First-principles data

| Compound | Symmetry | System | Functional | Result |
|---|---|---|---|---|
| tetragonal PbTiO₃ | No. 99 | +3% (100) biaxial strain, out-of-plane dimension fixed | PBEsol | strain energy per atom 13.30 meV/atom; direction-averaged in-plane stress σ_ip (positive for tension) 5.076 GPa |
| CaSiTeO₆ | No. 188 | +1.5% strain applied along the [0001] axis | AM05 | strain energy per atom 1.015 meV/atom; σ (uniaxial, tension positive) 2.144 GPa |
| cubic SrF₂ | No. 225 | shear strain of +4.5% between the [001] and [110] directions | r2SCAN | strain energy per atom 3.381 meV/atom; shear stress σ_s 1.492 GPa |
| RbTaF₆ | No. 225 | -1% strain applied along the [001] axis | WC | strain energy per atom 0.344 meV/atom; σ (uniaxial, tension positive) -0.420 GPa |
| ScGaAlN₃ | No. 156 | +1% uniaxial deformation along [11̄00], cell otherwise fixed | OFR2 | strain energy per atom 1.307 meV/atom; σ (uniaxial, tension positive) 4.617 GPa |
| RbTcF₆ | No. 225 | biaxial ε_∥ = +3%, (110) plane | WC | strain energy per atom 2.549 meV/atom; direction-averaged in-plane stress σ_ip (positive for tension) 0.471 GPa |
| Li₃TaO₄ | No. 12 | biaxial ε_∥ = +1%, (001) plane | MACE-MPA-0 (machine-learned potential) | strain energy per atom 1.215 meV/atom; direction-averaged in-plane stress σ_ip (positive for tension) 1.956 GPa |
| Hf₅Pt₃ | No. 115 | +2% strain applied along the [001] axis | PET-MAD-S 1.6 (machine-learned potential) | strain energy per atom 4.868 meV/atom; σ (uniaxial, tension positive) 4.230 GPa |
| zinc-blende CdS | No. 216 | shear strain of +4.5% between the [001] and [110] directions | Stillinger-Weber (force field) | strain energy per atom 7.305 meV/atom; shear stress σ_s 2.092 GPa |
| ZrTiSe4 | P2/m | +1.5% biaxial strain in the (100) plane | HSE06+D3(BJ) | strain energy per atom 4.663 meV/atom; direction-averaged in-plane stress σ_ip (positive for tension) 2.216 GPa |
| ScSbO₄ | No. 65 | -0.8% strain applied along the [010] axis | PET-OMat-S+D3(BJ) (machine-learned potential) | strain energy per atom 0.687 meV/atom; σ (uniaxial, tension positive) -2.337 GPa |
| ordered In₀.₈Ga₀.₂P | No. 82 | -4.5% uniaxial deformation along [100], cell otherwise fixed | r²SCAN+D3(BJ)-ATM | strain energy per atom 18.62 meV/atom; σ (uniaxial, tension positive) -5.573 GPa |
| ordered Cd₀.₇₅Zn₀.₂₅Se | No. 38 | shear strain of +1.2% between the [010] and [100] directions | PET-OMat-S (machine-learned potential) | strain energy per atom 0.147 meV/atom; shear stress σ_s 0.133 GPa |
| Cu2GaBTe4 | I-4 | +1% uniaxial strain along [100] | rev-vdW-DF2 | strain energy per atom 0.321 meV/atom; σ (uniaxial, tension positive) 0.498 GPa |
| Tl2ICl | Amm2 | +1% biaxial strain in the (001) plane | rVV10 | strain energy per atom 1.006 meV/atom; direction-averaged in-plane stress σ_ip (positive for tension) 0.443 GPa |
| β-BiAsO₄ | - | biaxial ε_∥ = -1%, (110) plane | PBEsol | strain energy per atom 1.569 meV/atom; direction-averaged in-plane stress σ_ip (positive for tension) -1.982 GPa |